Calculated properties

At the optB88-vdW//rev-vdW-DF2 level, atomic Si adsorbed on Ni-terminated δ-Ni2Si(100) (axes b < a < c) precovered with 13.4 Si per nm² (1.05 nm² cell) (remark: the same calculation in rev-vdW-DF2 missed its lab check on clean surfaces) shows a formation energy ΔEf with respect to gaseous SiH4 and H2 of -0.11 eV.
According to RPBE//rev-vdW-DF2, CH_ad on the CoAl(110) facet terminated by both Al and Co and already bearing AlCl at a surface density of 4.4 nm⁻² (0.91 nm² cell) (remark: the same calculation in rev-vdW-DF2 missed its lab check on clean surfaces) has a formation energy ΔEf with respect to gaseous CH4 and H2 of 1.33 eV and an E_ads − E_ads(clean surface), positive if weaker of 0.09 eV.
According to optB86b-vdW on r²SCAN geometries, the neutral Al vacancy in niobium trialuminide [I4/mmm] (rich limits set by the pure elements or spontaneous vacancies, ignoring other compounds) (remark: not checked against measurements) has a formation energy in the Nb-rich limit of 1.62 eV and a formation energy in the Al-rich limit of 2.18 eV.
At the optB88-vdW//rev-vdW-DF2 level, Al-terminated RuAl(100) with 20.5 H per nm² preadsorbed plus a further adsorbed H atom (1.07 nm² cell) (remark: the same calculation in rev-vdW-DF2 missed its lab check on clean surfaces) shows an E_f [reference species: H2(g)] of -0.14 eV and an E_ads − E_ads(clean surface), positive if weaker of 0.11 eV.
At the HISS level, O vacancy close to the Ge(001)/GeO2 interface (0.4 Å into the amorphous GeO2 from interface 1, at a site bonded to 2 Ge, Fermi level at the VBM of Ge, against O2 molecules) (remark: one site in one model; not checked against measurements) shows a formation energy for a defect charge of +1 of 3.83 eV, a formation energy for a defect charge of 0 of 3.63 eV, a formation energy for a defect charge of -1 of 5.02 eV and a formation energy for a defect charge of -2 of 5.72 eV.
At the RPBE//rev-vdW-DF2 level, CH3CHOH on Ru(0001) with 1.3 DMBD nm⁻² preadsorbed (1.59 nm² cell, dmbd: 2,3-dimethylbutadiene) (remark: the same calculation in rev-vdW-DF2 missed its lab check on clean surfaces) shows a formation energy w.r.t. CH4(g) + H2O(g) + H2(g) of 2.78 eV.
According to r²SCAN+rVV10//rev-vdW-DF2, Ni(Me-amd) adsorbed on Ni/Si-terminated NiSi(010) (axes b < a < c) (Me-amd: N,N'-dimethylacetamidinate) (remark: the same calculation in rev-vdW-DF2 missed its lab check) has a formation energy referenced to solid Ni and gas-phase CH4, NH3 and H2 of 2.24 eV.
At the RPBE//rev-vdW-DF2 level, CHCHCH adsorbed on the (10-11) facet of Ni2Al3 with Al as the terminating layer (remark: the same calculation in rev-vdW-DF2 missed its lab check) shows a formation energy ΔEf with respect to gaseous CH4 and H2 of 3.26 eV.
At the r²SCAN+rVV10//rev-vdW-DF2 level, COOH(ads) on Rh(111) with an initial acetylacetonate coverage of 1.9 per nm² (1.57 nm² cell, acac: acetylacetonate) (remark: the same calculation in rev-vdW-DF2 missed its lab check on clean surfaces; the slab's lower magnetic state isn't used) shows a formation energy w.r.t. H2O(g) + CH4(g) + H2(g) of 0.85 eV.
At the optB88-vdW//rev-vdW-DF2 level, MoO2(acac)2 adsorbed on Mo(321) (acac: acetylacetonate) (remark: the same calculation in rev-vdW-DF2 missed its lab check; some starts fell apart, so it may be short-lived) shows a formation energy referenced to solid Mo and gas-phase CH4, H2O and H2 of 2.66 eV.
According to r²SCAN+rVV10//rev-vdW-DF2, atomic Al adsorbed on Al-terminated γ-TiAl(110) precovered with 15.3 Al per nm² (1.37 nm² cell) (remark: the same calculation in rev-vdW-DF2 missed its lab check on clean surfaces; the slab's lower magnetic state isn't used) has an E_f vs. bulk Al of -0.05 eV and an E_ads − E_ads(clean surface), positive if weaker of -0.35 eV.
At the r2SCAN meta-GGA level, substitutional Zn on an Hf site near the amorphous HfO2/amorphous InGaZn4O7 interface (1.9 Å into the amorphous HfO2 from interface 2, at a site bonded to 8 O, Fermi level at the VBM of amorphous InGaZn4O7, against hcp Zn and hcp Hf) (remark: one site in one model; a charge may be bound only by the small cell; not checked against measurements) shows a formation energy for a defect charge of -1 of 10.17 eV.
According to optB88-vdW//rev-vdW-DF2, CHCHCCHC adsorbed on the Co/Si-terminated CoSi2(110) surface (remark: the same calculation in rev-vdW-DF2 missed its lab check) has a formation energy ΔEf with respect to gaseous CH4 and H2 of 5.47 eV.
At the rev-vdW-DF2 level, ZnF on Pt(111) (remark: this method missed its lab check) shows a formation energy relative to Zn(s), HF(g) and H2(g) of -1.26 eV.
At the HSE06 hybrid DFT level, H_i near the SiO2/Si0.75Ge0.25(110) interface, Si0.75Ge0.25 strained to Si (0.2 Å into the Si0.75Ge0.25 from interface 1, bonded to 1 Si at charge +1, bonded to 1 Si at charge -1, Fermi level at the VBM of Si0.75Ge0.25, against H2 molecules) (remark: one site in one model; not checked against measurements) shows a formation energy for a defect charge of +1 of 0.48 eV.
According to HISS, N_O near the interface of the SiO2-capped polar faces of Al0.25Ga0.75N (5.6 Å into the amorphous SiO2 from interface 1, the metal face, (0001), of Al0.25Ga0.75N against SiO2, at a site bonded to 2 Si, Fermi level at the VBM of Al0.25Ga0.75N, against N2 molecules and O2 molecules) (remark: one site in one model; not checked against measurements) has a formation energy for a defect charge of +1 of 4.19 eV, a formation energy for a defect charge of 0 of 5.14 eV and a formation energy for a defect charge of -1 of 8.28 eV.
At the rev-vdW-DF2 level, Ir(cyclo[C(CHCH3)CHCHCHCH]) adsorbed on Ir(111) precovered with 3.9 N per nm² (1.03 nm² cell) (remark: this method missed its lab check on clean surfaces) shows a formation energy relative to Ir(s), CH4(g) and H2(g) of 6.98 eV and an E_ads − E_ads(clean surface), positive if weaker of 0.52 eV.
At the HSE06 hybrid DFT level, a Si monovacancy near the interface between Si4O5N2 and Si(001) (3.4 Å into the Si from interface 1, at a site bonded to 4 Si, Fermi level at the VBM of Si, against Si) (remark: one site in one model; a nearby site is lower; a lower state of another sort isn't counted; not converged with the cell's size; not checked against measurements) shows a formation energy for a defect charge of -2 of 6.19 eV.
According to RPBE//rev-vdW-DF2, Al(CH3)2ClF on Al-terminated D0₂₃-ZrAl3(110) (remark: the same calculation in rev-vdW-DF2 missed its lab check) has an E_f [Al(s)/CH4(g)/HCl(g)/HF(g)/H2(g) references] of -2.31 eV.
According to r2SCAN meta-GGA, a Ga vacancy near the SiO2 interface on both polar faces of GaN (1.2 Å into the GaN from interface 2, the N face, (000-1), of GaN against SiO2, at a site bonded to 4 N, Fermi level at the VBM of GaN, against α-Ga) (remark: one site in one model; includes a wider rearrangement of the stack; not converged with the cell's size; not checked against measurements) has a formation energy for a defect charge of +3 of 3.23 eV, a formation energy for a defect charge of +2 of 3.67 eV, a formation energy for a defect charge of +1 of 4.52 eV and a formation energy for a defect charge of 0 of 5.54 eV.
At the HSE06 hybrid DFT level, near-interfacial O_i defect in an a-HfO2/a-InGa3Zn2O8 stack (4.1 Å into the amorphous HfO2 from interface 2, bonded to 2 Hf + 1 O at charge 0, bonded to 5 Hf at charge -2, Fermi level at the VBM of amorphous InGa3Zn2O8, against O2 molecules) (remark: one site in one model; not checked against measurements) shows a formation energy for a defect charge of 0 of 1.32 eV.
According to optB88-vdW//rev-vdW-DF2, CH3NC(CH3)NC on Co(0001) (remark: the same calculation in rev-vdW-DF2 missed its lab check) has a formation energy w.r.t. CH4(g) + NH3(g) + H2(g) of 4.19 eV.
According to rev-vdW-DF2, H(ads) on Al3Ti(110) (Al termination, CH3 precoverage 8.6 nm⁻²) (1.4 nm² cell) (remark: this method missed its lab check on clean surfaces; the surface itself rearranges; the layer rearranges into a lower form than its reference; the layer is metastable) has an E_f [reference species: H2(g)] of -0.29 eV and an E_ads − E_ads(clean surface), positive if weaker of -0.13 eV.
According to HISS, near-interfacial O_i defect in an a-HfO2/a-SiO2 stack (1.0 Å into the amorphous HfO2 from interface 2, bonded to 2 Hf + 1 O at charge +2, bonded to 2 Hf + 1 Si at charge -2, Fermi level at the VBM of amorphous HfO2, against O2 molecules) (remark: one site in one model; the defect moves or rebonds away from this site; not checked against measurements) has a formation energy for a defect charge of 0 of 0.45 eV and a formation energy for a defect charge of -1 of 3.68 eV.
According to HISS, V_Si near the Al2O3/4H-SiC(0001) interface (1.4 Å into the 4H-SiC from interface 2, the C face, (000-1), of 4H-SiC against Al2O3, at a site bonded to 4 C, Fermi level at the VBM of 4H-SiC, against Si) (remark: one site in one model; the defect moves or rebonds away from this site; not checked against measurements) has a formation energy for a defect charge of +1 of 1.29 eV and a formation energy for a defect charge of 0 of 4.38 eV.
At the rev-vdW-DF2 level, atomic H adsorbed on Al/Ni-terminated NiAl(110) precovered with 4.3 N(CH3)2 per nm² (0.94 nm² cell) (remark: this method missed its lab check on clean surfaces) shows an E_f [reference species: H2(g)] of -0.41 eV and an E_ads − E_ads(clean surface), positive if weaker of -0.10 eV.
At the rev-vdW-DF2 level, CH3CH(CH2)CH3 adsorbed on the Al-terminated Al3Ta(110) surface precovered with 17.2 Al atoms/nm² (1.4 nm² cell) (remark: this method missed its lab check on clean surfaces; the surface itself rearranges) shows a formation energy ΔEf with respect to gaseous CH4 and H2 of 2.34 eV and an E_ads − E_ads(clean surface), positive if weaker of 0.26 eV.
At the HSE06 hybrid DFT level, interstitial O near the interface of SiO2 on Si0.5Ge0.5(001) strained to Si (1.7 Å into the Si0.5Ge0.5 from interface 1, bonded to 2 Si at charge 0, bonded to 3 Si at charge -2, Fermi level at the VBM of Si0.5Ge0.5, against O2 molecules) (remark: one site in one model; its depth differs with its charge; not checked against measurements) shows a formation energy for a defect charge of -1 of 0.00 eV and a formation energy for a defect charge of -2 of 0.51 eV.
According to HISS, interstitial hydrogen close to the interface of m-ZrO2(001) with amorphous SiO2 (1.5 Å into the amorphous SiO2 from interface 1, bonded to 1 O at charge +1, bonded to 1 Si at charge -1, Fermi level at the VBM of monoclinic ZrO2, against H2 molecules) (remark: one site in one model; includes a wider rearrangement of the stack; not converged with the cell's size; its depth differs with its charge; not checked against measurements) has a formation energy for a defect charge of +1 of -4.68 eV.
At the HISS level, interstitial O near the interface of amorphous Al2O3 on bixbyite In2O3(001) (0.4 Å into the amorphous Al2O3 from interface 2, bonded to 2 Al + 1 In at charge +2, bonded to 4 Al at charge -2, Fermi level at the VBM of bixbyite In2O3, against O2 molecules) (remark: one site in one model; the defect moves or rebonds away from this site; its depth differs with its charge; not checked against measurements) shows a formation energy for a defect charge of +1 of -0.34 eV and a formation energy for a defect charge of -1 of 4.30 eV.
At the RPBE//rev-vdW-DF2 level, HfH(cyclo[CCHCHCHCH])Cp(NH)Cl adsorbed on Hf/N-terminated HfN(100) (remark: the same calculation in rev-vdW-DF2 missed its lab check; some starts fell apart, so it may be short-lived) shows an E_f [Hf(s)/CH4(g)/HCl(g)/NH3(g)/H2(g) references] of 7.31 eV.
At the r²SCAN+rVV10//rev-vdW-DF2 level, Mo(PF3)2 adsorbed on the (110) facet of Mo5Si3 with Si as the terminating layer (remark: the same calculation in rev-vdW-DF2 missed its lab check) shows a formation energy referenced to solid Mo and gas-phase HF, PH3 and H2 of -4.84 eV.